Computed values

HSE06 ΔSCF on r²SCAN geometries gives an In atom (neighbours O at 2.06, 2.15, 2.20 and 2.25 Å; H at 1.77 Å; nearest metal Zn at 3.03 Å; 1.77 Å from the defect) at an O vacancy with one H 2.6 Å away (charge -1; as H on metal; the missing O was bonded to 2 In and 2 Zn; the metals nearest to the vacant site are Zn at 1.6 Å, In at 1.9 Å, In at 2.1 Å, Zn at 2.5 Å and Zn at 3.5 Å) in amorphous In-Ga-Zn oxide (In:Ga:Zn = 2:1:1) (remark: not checked against measurements; a learned potential made the glass; metals trap two of the electrons, and in HSE06 such forms are almost never as stable as charge +1; without the cell's charged background, about 0.2 eV higher per unit of positive charge) a core-level In 3d binding-energy shift (relative to its element's mean in the defect-free film) of -0.07 eV.
HSE06 on r²SCAN geometries predicts that the recoil ejection of H from the surface of InP(100)-(2×2), ending in P dimers with one H each (H knocked outward at 0° to the surface normal, no atom higher, 1 H-P bond to the substrate, 1.39 nm² supercell at 0 K) (remark: not checked against measurements) has a frozen-atom removal energy (to take neutral H far away with every atom frozen) of 3.39 eV.
RPBE//r²SCAN+rVV10 gives the reaction OH(surface) + 1/2 Br2(g) → Br(surface) + 1/2 O2(g) + 1/2 H2(g) on hydroxylated rutile SnO2(110) with 4.7 terminal and 4.7 bridging OH per nm², after replacement of 4.7 OH per nm² by Br (lateral cell area of 1.29 nm²) (remark: not checked against measurements; sensitive to the slab's thickness) a mean reaction energy (from zero up to this coverage) of 1.74 eV.
r²SCAN with HSE06 band edges gives Ta_Si in Si2CN4 (No. 41) (Δμ_Ta = -3.38 eV, Δμ_Si = -2.98 eV, relative to the elemental phases) (remark: the host itself is unstable; the chemical potentials are unsure; the defect may not keep this charge in a larger cell; an unsure finite-size correction; not checked against measurements) a formation energy with Fermi level at valence band top (charge -4) of 23.53 eV.
HSE06 (partly with r²SCAN force constants) + T-matrix predicts that Pt_Al in sapphire (Al2O3) (q = -3, Pt displaced from the lattice site after relaxation) (remark: not checked against measurements; the defect's scattering is probably a little low; a charged defect's resonance can depend on the cell's size) has a lowest resonant phonon-scattering frequency (sharp or broad, from the scattering phase shifts) of 2.6 THz.
RPBE-D3//r²SCAN+rVV10 predicts that hexafluorobutadiene adsorbed on hydroxylated wurtzite ZnO(0001), with 5.6 bridging OH per nm² (adsorbed as the whole molecule, 0.92 per square nanometre) (remark: not checked against measurements; the slab has an unscreened polarization field; a bond of the surface opens) has an adsorption energy (negative if bound) of -2.15 eV.
r²SCAN ΔSCF on HSE06 geometries predicts that a Si atom (bonded to 1 O at 1.62 Å and 3 Si at 2.30 to 2.31 Å; bonded to the added O; 7.4 Å into the Si from the interface) at interstitial O (charge 0; 8.1 Å into the Si from the interface) in a stack of SiO2/Si(001) interface at a compressive biaxial strain of 1.5% (remark: atoms' shifts narrowly missed their lab check; one small model of the interface; the frozen core made Si's shifts 12% too large in test molecules) has a core-level Si 2p binding-energy shift (relative to the same atom without the defect) of 0.55 eV.
rev-vdW-DF2 predicts that the band of the antisymmetric Si-Cl stretch of Cl bonded to Si (one mode per cell) at the reacting site after the step SiCl2(g) → SiCl2* (at neighbouring atoms of two dimers in one row (bare Ge and bare Ge)) on clean Si(001)-(2×1) surface (lateral cell size 2.4 nm²) (remark: the product may have lower forms) has a mean length of the stretching bonds of 2.080 Å.
transition-state theory with Eckart tunneling on CCSD(T)//ωB97X-D3(BJ) predicts that the homogeneous gas-phase protolytic reaction between Ga(C2H5)(NH2)2 and NH3 producing Ga(NH2)3 and C2H6 (remark: the same calculation in ωB97M-V missed its lab check on rates; its basis overbinds saddles with such heavy atoms, so the barrier is probably too low) has a log10 of the rate constant in cm³ molecule⁻¹ s⁻¹ (100 °C, high-pressure limit) of -28.6, a log10 of the rate constant in cm³ molecule⁻¹ s⁻¹ (200 °C, high-pressure limit) of -25.7, a log10 of the rate constant in cm³ molecule⁻¹ s⁻¹ (300 °C, high-pressure limit) of -23.6 and a log10 of the rate constant in cm³ molecule⁻¹ s⁻¹ (400 °C, high-pressure limit) of -22.1.
ωB97X-D3(BJ) predicts that gaseous Nb(SiHCl2)Br4 has a dipole moment of 0.84 D.
rev-vdW-DF2 gives the reaction HfH(cyclo[CCHCHCHCH])* → Hf(cyclo[CCHCHCHCH])* + H* on Hf/N-terminated HfN(100) a Hf-H distance in the transition state (breaking bond) of 3.95 Å, a magnitude of the transition state's imaginary frequency (rigid slab) of 204 cm-1, a net Bader charge on the adsorbate in the transition state of -0.72 e and a zero-point correction to the forward barrier of -0.06 eV.
r²SCAN ΔSCF on r²SCAN+rVV10 geometries predicts that an N atom (bonded to 2 C and Si, and to Ta of the surface) of intact adsorbed SiMe3(NMe2) on amorphous Ta2O5 with a surface OH density of 4.7 nm⁻² (surface coverage 0.79 nm⁻²) (remark: its lab check passed, but had no case like this; one small patch, and a learned potential made the glass; the surface is metastable, as it has a lower form; at best metastable, as a reacted form is lower) has a core-level N 1s binding energy (from the vacuum level of the adsorbate-free surface, calibrated to one measured line) of 403.41 eV.
r²SCAN+rVV10//rev-vdW-DF2 gives the reaction cyclo[CH2CH2CH2CHCH2CH2CHCH]* → cod* + H* on Ir(100) (cod: 1,5-cyclooctadiene) (remark: the same calculation in rev-vdW-DF2 missed its lab check) an activation barrier from the adsorbed reactant of 0.42 eV.
HSE predicts that a vacancy of Y next to interstitial H in cubic Y2O3 (Ia-3) (charge -1, spin 1/2, on the Y site with 6 O at a mean 2.28 Å, about C1 symmetry, nucleus: O with 3 Y at 2.29 to 2.39 Å, with the most spin) (remark: this charge is never the stable one) has a net p spin on the atom (in its PAW sphere) of 0.690 electrons.
DD-r²SCAN predicts that v_As in zinc-blende BAs (total magnetic moment 0 μB for q = +1 and 1 μB for q = 0) (remark: the same atoms are lower as another defect; such values missed their lab check) has a vertical emission energy if radiative (electron capture at charge +1) of 1.13 eV, a vertical photoionization energy (electron release from charge 0) of 1.25 eV, a vertical emission energy if radiative (hole capture at charge 0) of 0.63 eV and a vertical photoionization energy (hole release from charge +1) of 0.75 eV.
HSE gives P on Si's site next to P on Si's site in Si2N2O (Cmc21) (charge -1, spin 1/2, about C1 symmetry, nucleus: P with 3 N at 1.53 to 1.69 Å and 1 O at 1.59 Å, part of the defect, 4.84 Å from the atom with the most spin) (remark: this charge is never the stable one) a net spin on the atom (in its Voronoi cell) of 0.000 electrons.